| crystal | symmetry | case | theory | remark | result | observed |
|---|---|---|---|---|---|---|
| CaBi2ZrO6 | R3 | neutral O interstitial, 30-atom cell | GGA-PBEsol | - | theoretical widest gap near the Fermi level 2.772 eV; theoretical gap between filled and empty levels 2.772 eV | - |
| orthorhombic Al5GaP3Sb3 | Pmm2, orthorhombic | neutral P antisite on the Al site (next to 4 P), 24-atom supercell | HSE | - | theoretical widest gap near the Fermi level 0.306 eV; theoretical gap between filled and empty levels 0.306 eV | - |
| monoclinic ordered CdS0.5Se0.5 | Pm, monoclinic | - | r2SCAN+D3(BJ)-ATM | - | theoretical widest gap near the Fermi level 1.146 eV; theoretical gap between filled and empty levels 1.146 eV | - |
| orthorhombic elemental iodine | Cmcm, orthorhombic | Te on a lattice site (site 2 of 2), 1 of 32 replaced | HSE06+D3(BJ) | - | theoretical widest gap near the Fermi level 0.882 eV; net spin moment of the cell 1 μB; largest spin moment on one atom 0.507 μB | undoped I (Cmce): band gap 1.25 eV |
| RaSr2F6 | I4/mmm | neutral H interstitial, 36-atom cell | r2SCAN50 | - | theoretical widest gap near the Fermi level 8.258 eV; theoretical gap between filled and empty levels 8.258 eV; net spin moment of the cell 1 μB; largest spin moment on one atom 0.864 μB | - |
| chalcopyrite CuBSe2 | I-42d | - | LMBJ | - | theoretical widest gap near the Fermi level 1.988 eV; theoretical gap between filled and empty levels 1.988 eV | - |
| monoclinic Ga2Cu2Se3Te | C2, monoclinic | - | TASK | - | theoretical widest gap near the Fermi level 1.003 eV; theoretical gap between filled and empty levels 1.003 eV | - |
| 3R β-CuCNS | - | Sb incorporated on the C sublattice, 1 of 8 replaced | HSE | doubtful | theoretical widest gap near the Fermi level 1.237 eV | CuCNS (β, R3m): optical gap 3.6 eV (p-type, absorption edge at 345 nm, diffuse reflectance) |
| Mg2ZnO3 | Cmmm | Au substituting for Mg (site 1 of 3), 1 in 16 | HSE | - | theoretical widest gap near the Fermi level 2.354 eV; theoretical gap between filled and empty levels 2.354 eV; net spin moment of the cell 1 μB; largest spin moment on one atom 0.540 μB | - |
| RbCaCl3 | R3c | neutral Cl vacancy, 30-atom cell | HSE | - | theoretical widest gap near the Fermi level 4.390 eV; theoretical gap between filled and empty levels 0.952 eV; net spin moment of the cell 1 μB; largest spin moment on one atom 0.045 μB | - |
| cubic tribarium silicate | P-43m, cubic | neutral missing O atom (4-fold site), 36-atom supercell | GW (G0W0 from HSE06) | - | theoretical widest gap near the Fermi level 4.029 eV; theoretical gap between filled and empty levels 4.029 eV | - |
| monoclinic ZnCd3S2Te2 | Pm, monoclinic | neutral missing Cd atom (site 1 of 3), 32-atom supercell | HSE | - | theoretical widest gap near the Fermi level 1.608 eV; theoretical gap between filled and empty levels 0.000 eV | - |